First-principles data

Task: estimate the r²SCAN result for ordered Rb1.5Cs0.5AgBi [No. 6].
Answer: volume 41.0 Å³/atom

Q: What does r²SCAN give for ordered TaMo0.5W0.5N [No. 11]?
A: The volume is 12.4 Å³/atom.

Task: estimate the HSE result for lead tin mercury selenide (PbSn2HgSe4) [No. 74] (Imma configuration, 46% heteroatomic pairs).
Answer: calculated E_gap 0.00 eV

Task: estimate the PET-OMAD-S (machine-learned potential) result for intermetallic Mg3TiRh4 [No. 123] (+3.6% axial strain in the [001] direction).
Answer: strain energy 7.771 meV/atom and σ_uniaxial (tensile > 0) 4.670 GPa

Task: estimate the PET-OMat-S (machine-learned potential) result for EuCoRh4P2 [Immm].
Answer: lowest zone-center optical phonon frequency (negative if imaginary) 83.58 cm^-1

Q: What does GGA-PBEsol give for ZnZrN2 [I41/amd]?
A: The calculated density is 6.732 g cm⁻³, the mean nearest-neighbor separation is 2.193 Å, the length of lattice vector a is 4.374 Å, the lattice constant c is 9.521 Å and the mean Zn-site bond distance (CN = 6) is 2.311 Å.

Task: estimate the r²SCAN+rVV10 result for barium bismuth fluoride (BaBiF6) [No. 166] (at p = 8 GPa).
Answer: density of states N(E) averaged over approximately E_F ± 0.2 eV 0.388 states/eV per atom

Task: estimate the HSE result for AlIn2As2Sb [No. 164] (with the lattice vectors of In2AlP2Sb).
Answer: density of states N(E) averaged over approximately E_F ± 0.2 eV 0.337 states/eV per atom

Task: estimate the GGA-PBEsol result for WPt3 [P63/mmc] (on the lattice of WRh3).
Answer: density of states N(E) averaged over approximately E_F ± 0.2 eV 0.591 states/eV per atom

Q: What does GW (G₀W₀@r²SCAN) give for Be2Zn5S7 [R3m] (+3% biaxial strain in the (0001) plane, other dimensions held)?
A: The calculated smallest valence-to-conduction band gap at the same k-point is 3.779 eV.

Task: estimate the MACE-MPA-0 (machine-learned potential) result for intermetallic Ni6Au2SnPb11 [No. 6].
Answer: heat of formation 0.04 eV/atom

Task: estimate the MACE-MPA-0 (machine-learned potential) result for silver bismuth oxide (Ag5BiO5) [No. 12] (+0.8% (001) biaxial strain).
Answer: strain energy 0.470 meV/atom and half-trace of the in-plane stress tensor (compression negative) 0.622 GPa